First-principles data

[r2SCAN+rVV10//rev-vdW-DF2] surface reaction Mo(NH2)Cl5(ads) → Mo(NH2)Cl4(ads) + Cl(ads) on the Mo/N-terminated (001) plane of β-Mo2N (remark: the same calculation in rev-vdW-DF2 missed its lab check; may include the slab's own magnetism): forward activation barrier from the adsorbed reactant = 0.25 eV
[rev-vdW-DF2] reaction CNH* → NH* + C* on Mo/Si-terminated tetragonal MoSi2(110) (remark: this method missed its lab check): forward activation barrier from the adsorbed reactant = 1.18 eV
[r2SCAN+rVV10//rev-vdW-DF2] SiH2SiH2(ads) → 2 SiH2(ads) on CoSi(100) with Co/Si termination (remark: the same calculation in rev-vdW-DF2 missed its lab check; the saddle has no imaginary mode on a rigid slab; the slab's lower magnetic state isn't used): forward activation barrier from the adsorbed reactant = 0.77 eV
[RPBE//rev-vdW-DF2] dissociation of adsorbed cyclo[C(CH2CH3)(SiH2)CHCHCHCH] into adsorbed EtCp and SiH2 on the Ru/Si-terminated (110) surface of CsCl-type RuSi: forward activation barrier from the adsorbed reactant = 0.71 eV
[RPBE//rev-vdW-DF2] SiHF* → SiF* + H* on Mo(111): forward activation barrier from the adsorbed reactant = 0.15 eV
[rev-vdW-DF2] CoSi2(111) surface reaction Si2H6* → SiH3SiH2* + H* (Si-terminated slab, 16.1 at./nm² of preadsorbed Si), 1.12 nm² cell (remark: this method missed its lab check on clean surfaces' barriers): forward activation barrier from the adsorbed reactant = 0.57 eV, reverse activation energy relative to the separately adsorbed products = 1.50 eV, ETS relative to the gas-phase reactant = 0.22 eV
[rev-vdW-DF2] the reaction CH2CH* → CH2* + CH* on Ir(111) (remark: this method missed its lab check): forward activation barrier from the adsorbed reactant = 1.17 eV
[r2SCAN+rVV10//rev-vdW-DF2] Al–Cl bond scission on Al-terminated RuAl(100) (*Al(N(CH3)2)Cl2 → *Al(N(CH3)2)Cl + *Cl) (remark: the same calculation in rev-vdW-DF2 missed its lab check): forward activation barrier from the adsorbed reactant = 0.71 eV, ETS relative to the gas-phase reactant = -2.35 eV